Simulation summary

Within AM05, La$_{2}$YScO$_{6}$ (P3m1, #156) is found to have a V/N of 14.0 Å^3/atom.